Computed values

| Compound | System | Method | Remark | Result |
|---|---|---|---|---|
| hydroxylated anatase TiO2(001), with 4.7 terminal OH per nm² | surface Ti atom (bonded to 5 O, and to N of the adsorbate; 1.5 Å below the adsorbate-free surface's top heavy atom) beside intact adsorbed SiMe2(NMe2)2, coverage 0.78 per nm² | r²SCAN ΔSCF on r²SCAN+rVV10 geometries | its lab check passed, but had no case like this; the real surface's full reconstruction is left out; its calibration, in a metal, may not carry over; at best metastable, as a reacted form is lower; less sure, as electrons probably drifted into a level that the hole pulls down; less sure for a transition metal in a compound | BE(Ti 2p3/2) relative to E_vac of the surface prior to adsorption (single-line experimental calibration) 463.19 eV |
| clean TiN(100) | surface Ti atom (bonded to H and 5 N, and to Si of the adsorbate; 0.1 Å below the adsorbate-free surface's top heavy atom) beside intact adsorbed SiH3, coverage = 0.86/nm2 | PBEsol ΔSCF on r²SCAN+rVV10 geometries | its lab check passed, but had no case like this; its calibration, in a metal, may not carry over | Ti 2p3/2 core-level binding energy (CLBE, Fermi-level reference, aligned to one measured peak) 454.86 eV |